With LDA, we obtain for copper gallium oxide (P4mm) an average DOS within approximately ±0.2 eV of the Fermi level of 0.353 states/eV per atom and an average band velocity magnitude at E$_{F}$ of 5.214 10⁵ m/s.
Calculations on cadmium silicon arsenide (P3m1) (P = 2 GPa) with LDA yield an average DOS within approximately ±0.2 eV of the Fermi level of 0.353 states/eV per atom and an average band velocity magnitude at E$_{F}$ of 4.344 10⁵ m/s.
With PBEsol, we obtain for InGa4N3As2 (R3m) an average DOS within approximately ±0.2 eV of the Fermi level of 0.108 states/eV per atom.
With PBEsol, we obtain for HfZrNb2N4 (P2/m) (-1.6% biaxial strain in the (001) plane) an average DOS within approximately ±0.2 eV of the Fermi level of 0.345 states/eV per atom, a strain energy of 8.602 meV/atom and an average in-plane stress (tensile positive) of -7.732 GPa.
Calculations on TaWMoS$_{6}$ (P3m1) ((0001) in-plane biaxial strain of -0.75%) with LDA yield an average DOS within approximately ±0.2 eV of the Fermi level of 0.265 states/eV per atom.
Calculations on FeCoNi (Imm2) (+2% uniaxial strain along [100]) with PBEsol (remark: doubtful) yield an average DOS within approximately ±0.2 eV of the Fermi level of 1.169 states/eV per atom, an average band velocity magnitude at E$_{F}$ of 2.367 10⁵ m/s, a spin polarisation near the Fermi level of -71.03 %, a largest atomic spin magnetic moment of 2.514 μB and a strain energy of 2.788 meV/atom.
When Ni (fcc, Fm-3m) is measured, the ordered moment is 0.6 μB (for Ni, 0 K, neutron diffraction). With r2SCAN, we obtain for Ni (Im-3m) an average DOS within approximately ±0.2 eV of the Fermi level of 1.142 states/eV per atom, an average band velocity magnitude at E$_{F}$ of 3.830 10⁵ m/s, a spin polarisation near the Fermi level of -72.49 % and a largest atomic spin magnetic moment of 0.708 μB.
With PBEsol, we obtain for B2 RuZr an average DOS within approximately ±0.2 eV of the Fermi level of 0.297 states/eV per atom, an average band velocity magnitude at E$_{F}$ of 6.348 10⁵ m/s, a G$_{Hill}$ of 85.00 GPa, an isotropic Young's modulus in the Voigt–Reuss–Hill (VRH) scheme of 223.2 GPa, an elastic stiffness constant C$_{11}$ of 356.8 GPa and an elastic stiffness constant C$_{12}$ of 120.3 GPa.
Calculations on Ag$_{5}$InSnSb (Pmm2) with PW91 yield an average DOS within approximately ±0.2 eV of the Fermi level of 0.330 states/eV per atom.
Calculations on NiAuSn$_{6}$Bi$_{2}$ (C2) with AM05 yield an average DOS within approximately ±0.2 eV of the Fermi level of 0.467 states/eV per atom.
With PBEsol, we obtain for Ga$_{3}$BP$_{3}$Sb (P3m1) an average DOS within approximately ±0.2 eV of the Fermi level of 0.162 states/eV per atom.
With PBEsol, we obtain for Zn$_{2}$PH (P$\bar{6}$m2) (P = 6 GPa) an average DOS within approximately ±0.2 eV of the Fermi level of 0.074 states/eV per atom.